Calculated properties

Crystal	Symmetry	Case	Functional	Remark	Substitution energy [eV]
CuBC4N4	P-43m	manganese on the copper site, 1/4 substitution	PBEsol	-	0.53
HfPdSi	Pnma	Nb substituting for Hf, 1 in 8	r2SCAN	-	0.85
CuAlS2	P-4m2	Co substituting for Cu, 1 in 16	HSE06	doubtful: it includes the strain energy of another functional's geometry	0.16
NaBS2	R-3c	selenium on the sulfur site (2-fold site), 1/24 substitution	PBEsol+D3(BJ)	doubtful: it includes the strain energy of another functional's geometry	0.96
Ga2S3	-	zinc on the gallium site (6-fold site) in a sheet, 1/16 substitution	MACE-MPA-0 (machine-learned potential)	-	0.39
BaRhF6	R-3m	oxygen on the fluorine site, 1/18 substitution	LDA	doubtful: it includes the strain energy of another functional's geometry	2.33
SC16 GaAs	Pa-3	W substituting for Ga, 1 in 16	PBEsol	doubtful	2.92
La4Ti3O12	R-3	Ba substituting for La (6-fold site), 1 in 12	r2SCAN-L	doubtful: it includes the strain energy of another functional's geometry	3.98
ordered InTe0.25S0.75	Pm	bismuth on the tellurium site, 1/4 substitution	r2SCAN	-	1.82
CaMg3Al8	P3m1	gallium on the aluminum site (site 4 of 4), 1/24 substitution	PBEsol	-	-0.21
HfPtAl	P-62c	gold on the platinum site (9-fold site), 1/12 substitution	rVV10	doubtful: it includes the strain energy of another functional's geometry	1.44
Zn2TiO4	P4322	Sc substituting for Ti, 1 in 4	HSE06	doubtful: it includes the strain energy of another functional's geometry	2.22
Sc10Ge3Te3	P-62m	bismuth on the scandium site (next to 3 Ge, 10 Sc and 2 Te), 1/20 substitution	HSE06	-	1.99
Ti2Rh2CoCuAl2	P-4m2	iridium on the cobalt site, 1/4 substitution	MACE-MPA-0 (machine-learned potential)	-	-0.84
YSi3	I4/mmm	Mo substituting for Y (12-fold site), 1 in 8	LDA	doubtful: it includes the strain energy of another functional's geometry	3.28
LiNbTe2	P63/mmc	vanadium on the niobium site, 1/8 substitution	r2SCAN	-	0.81
ilmenite-type CuVO3	R-3	rhodium on the copper site, 1/8 substitution	r2SCAN+D3(BJ)-ATM	doubtful: it includes the strain energy of another functional's geometry	1.01
Sr4Zn	I4/mmm	Cu substituting for Zn, 1 in 5	HSE06	-	0.45
rock-salt InSe	-	calcium on the indium site, 1/16 substitution	PET-OMAD-S (machine-learned potential)	-	-2.80
MgRuIn2	Cmcm	Fe substituting for Ru, 1 in 6	r2SCAN	-	0.87
CoNi3Si8	Fmmm	antimony on the silicon site, 1/16 substitution	PBEsol	-	2.06
SnGe5	P1	Bi substituting for Sn (site 2 of 2), 1 in 6	LDA	doubtful: it includes the strain energy of another functional's geometry	0.97
Y2ZrPd9	P4/mmm	indium on the palladium site (site 4 of 4), 1/18 substitution	SevenNet-0 (machine-learned potential)	-	0.68
Heusler TiCu2Al	-	cadmium on the aluminum site, 1/8 substitution	optB88-vdW	doubtful: it includes the strain energy of another functional's geometry	0.91
CdCN2	R-3m	molybdenum on the cadmium site, 1/8 substitution	TM	doubtful: it includes the strain energy of another functional's geometry	1.69
Y2S2Se	Immm	arsenic on the sulfur site, 1/14 substitution	HSE06	doubtful: it includes the strain energy of another functional's geometry	3.33
LaFeSi2	Cmcm	arsenic on the silicon site (5-fold site), 1/16 substitution	BEEF-vdW	doubtful: it includes the strain energy of another functional's geometry	0.02
CaSc2O4	Cmcm	yttrium on the calcium site, 1/6 substitution	PET-OMAD-S (machine-learned potential)	-	-0.87
CaB2GeO6	R-3	Pb substituting for Ge, 1 in 4	r2SCAN	-	3.05
wurtzite-stannite MgCu2SiSe4	-	carbon on the silicon site, 1/4 substitution	PBEsol	-	3.79
GaBPAs	R3m	zinc on the gallium site, at a (0001) biaxial strain of -1.2% (ordered structure's axes), site fraction 1/7	LDA	doubtful: it includes the strain energy of another functional's geometry	0.64
CaLaAuSn	F-43m	antimony on the tin site, 1/8 substitution	PBEsol	doubtful	-0.67